1. CH3CH2C(O)CHCCHC_ads on iridium (211): optB88-vdW//rev-vdW-DF2 (remark: the same calculation in rev-vdW-DF2 missed its lab check) energy of formation from CH4(g), H2O(g) and H2(g) 5.68 eV
2. amorphous In-Ga-Zn oxide (In:Ga:Zn = 5:1:6), O atom (bonded to 2 In and 2 Zn; to 1 In and 2 Zn without the defect; 2.96 Å from the defect) at an O vacancy holding two H (charge 0; as two H on metals; the missing O was bonded to 2 In and 1 Ga; nearest metals Ga at 1.8 Å, In at 2.1 Å, Zn at 3.0 Å, In at 3.2 Å and Zn at 3.4 Å): r²SCAN (remark: not checked against measurements; a learned potential made the glass; includes a lasting rearrangement of the glass; with the core hole its sign may differ) O 1s XPS binding energy shift (initial-state approximation) referenced to the mean of all O sites in the defect-free film 0.18 eV, initial-state contribution to the O 1s binding energy shift, referenced to the same atom with no defect present -0.10 eV
3. Ru (No. 194), B interstitial migration, slowest axis, ∥ (001) plane: PBEsol + harmonic transition-state theory on rescaled r2SCAN geometries and vibrations (remark: the same calculation in r2SCAN missed its lab check on diffusivities) log10 diffusivity (m²/s, T = 100 °C) -33.7, log10 diffusivity (m²/s, T = 400 °C) -21.1, log10 diffusivity (m²/s, T = 800 °C) -15.2, diffusion activation energy Q (from the slope of the Arrhenius plot at 400 °C) 2.10 eV, base-10 logarithm of the Arrhenius prefactor for diffusion in m²/s at 400 °C -5.4
4. threefold-coordinated Ge atom with one dangling bond and three Ge neighbours, near the interface between SiO2 and Ge(001), 1.1 Å into the Ge from interface 2, total charge 0, reaction: Ge• + H2 → Ge-H + H: RPBE (remark: one path at one site in one model; not checked against measurements) initial-state energy on the reaction path, measured from the bare neutral dangling bond and isolated H2 0.02 eV, reaction energy referenced to isolated reactants, with the products fully separated 1.77 eV
5. gas-phase oxidative addition Ru(chd)(CO)2 + Si2H6 → Ru(SiH3)2(chd)(CO)2, chd: 1,3-cyclohexadiene: ωB97M-V//ωB97X-D3(BJ) (remark: this method missed its lab check on transition metals' reaction enthalpies; the path may end in a higher isomer of the product) 298 K reaction enthalpy -158.2 kJ/mol, reaction Gibbs energy ΔrG at 100 °C and 1 bar -89.1 kJ/mol, reaction Gibbs energy ΔrG at 200 °C and 1 bar -70.4 kJ/mol, reaction Gibbs energy ΔrG at 300 °C and 1 bar -51.9 kJ/mol, reaction Gibbs energy ΔrG at 400 °C and 1 bar -33.5 kJ/mol
6. a-HfO2 with an OH site density of 6.7 sites/nm², reaction C2H5S* + H* → EtSH at a full inhibitor layer of ethanethiol (bound by EtSH + OH* → C2H5S* + H2O; 3.3 per nm²), 1.19 nm² supercell: transition-state theory on optB88-vdW//r2SCAN+rVV10 (remark: r2SCAN+rVV10 missed its lab check on layers' densities and losses; one patch of a glass that a learned potential made; the reference surface relaxed to a lower form) forward Arrhenius activation energy at 250 °C 0.63 eV, common logarithm of the forward-reaction rate coefficient in s⁻¹ at 250 °C 6.5, base-10 logarithm of the reverse rate coefficient in s⁻¹ at 250 °C 12.4, kB T² d ln k_des/dT for the gaseous product at 250 °C 1.44 eV, log10[k_des(product) (s⁻¹)] at 250 °C 3.4
7. substitutional Al on Si sites at the (101) twin boundary of MnP-type NiSi, most stable site, solute coverage of 1 atom per 1.01 nm²: r²SCAN shortest Al-Ni distance from the solute 2.39 Å, shortest Al-Si distance from the solute 2.71 Å, Q_Bader(Al solute) 1.94 e, V_Vor(Al solute) 14.3 Å^3
8. methylated a-SiO2 representing SiOCH, with surface densities of 2.8 nm⁻² for Si-CH3 and 1.4 nm⁻² for OH, reaction C3H9Si* + H2O → C3H10OSi + H* at a full inhibitor layer of (dimethylamino)trimethylsilane (bound by SiMe3(NMe2) + H* → SiC3H9* + C2H7N; 0.7 per nm²), 1.45 nm² periodic slab, gas held at 10 Pa: transition-state theory on ωB97M-V//r2SCAN+rVV10 (remark: r2SCAN+rVV10 missed its lab check on layers' densities and losses; one patch of a glass that a learned potential made; the slab may have a lower form) log10 of the site-normalised net rate (s⁻¹) at 150 °C, parallel reactions not considered -14.4, log10 of the site-normalised net rate (s⁻¹) at 250 °C, parallel reactions not considered -11.7, log10 of the site-normalised net rate (s⁻¹) at 350 °C, parallel reactions not considered -9.9, log10 of the site-normalised net rate (s⁻¹) at 450 °C, parallel reactions not considered -8.5
9. clean C54-TiSi2(001), C atom (bonded to H and 3 F) of intact adsorbed CHF3, adsorbed at an areal density of 0.64/nm²: r2SCAN+rVV10 (remark: the thin slab distorts; the surface is metastable, as it has a lower form) C-H bond distance 1.09 Å, smallest bonded C–F distance 1.32 Å, maximum C–F bond length 1.39 Å, perpendicular height above the outermost heavy atom of the adsorbate-free substrate 3.2 Å
10. AlBr(ads) → Al(ads) + Br(ads) on Al3Ta(110) (Al termination): r2SCAN+rVV10//rev-vdW-DF2 (remark: the same calculation in rev-vdW-DF2 missed its lab check; the saddle is mainly another motion than the bond's breaking) transition-state level on the energy profile, with the gas-phase reactant as zero -1.72 eV
11. the transition state of the gas-phase oxygen transfer RhCl(CO)2 + N2O → RhOCl(CO)2 + N2, triplet path: ωB97X-D3(BJ) unsigned imaginary frequency νi 194 cm^-1, r_Rh–N (extra reactant–reactant bond) 2.36 Å, Mayer bond index of the additional Rh–N bond joining the two reactants 0.37, Hirshfeld partial charge summed over the first reactant's atoms 0.34 e, summed atomic spin populations Σρ_spin of the reactant 1 fragment 1.02
12. substrate-free ZrO2 film 6 cation layers thick, cut parallel to the (100) plane of the antipolar Pbca crystal, H2O adsorbed on both surfaces at 2 per 27 Å² each, indexed to lattice parameters 10.1, 5.3 and 5.1 Å: r2SCAN+rVV10 (remark: not checked against measurements; sensitive to the arrangement of H; the k-mesh can miss a band edge) bulk-referenced electron affinity (average of the two surfaces) 2.97 eV